compound & symmetry & case & functional & remark & average electron effective mass [m_e] \\
\hline
Cs2SrV4O12 & P4/mmm, no. 123 & -1.5% [001] uniaxial strain & PBEsol & - & 2.18 \\
La3Ti2N3O4 & I-4m2, no. 119 & -3% (001) biaxial strain & PBE & - & 0.42 \\
MgSn5O6 & Cm, no. 8 & - & r2SCAN & doubtful & 0.37 \\
AlBN2 & Cm & -1% biaxial strain in the (001) plane & PW91 & - & 0.76 \\
tetrarooseveltite (bismuth arsenate) & - & -1% (001) biaxial strain & PBE & - & 0.59 \\
Cs2LiInCl6 & R-3m, no. 166 & - & PBEsol & - & 0.72 \\
RbBiO2 & R-3m, no. 166 & - & WC & - & 0.31 \\
ordered GaSe0.5S0.5 & R3m, no. 160 & - & PBE+D3(BJ) & - & 0.16 \\
SrPbHf2O6 & P4/mmm, no. 123 & - & PBEsol & doubtful & 0.46 \\
Li3Te4TaO12 & P1, no. 1 & -1.5% (001) biaxial strain & GLLB-SC & - & 1.23 \\
Sc5InN6 & P2/m, no. 10 & (001) plane strained biaxially by +2.4%, remaining dimensions unchanged & PBEsol & - & 0.27 \\
boron nitride & P-6m2, no. 187 & +1% (0001) biaxial strain & LDA & doubtful: the k-points may have missed a band edge, or a crossing of bands & 0.84 \\
cubic perovskite strontium zirconate & - & - & PBEsol & - & 0.47 \\
Hf3ZrO8 & Amm2 & - & PBEsol & - & 0.85 \\
AlB5As6 & P-6m2, no. 187 & - & PBE+D3(BJ) & - & 0.41 \\
ordered PbZr0.5Ti0.5O3 & Pmm2, no. 25 & +0.75% [100] uniaxial strain & PBEsol & doubtful & 1.00 \\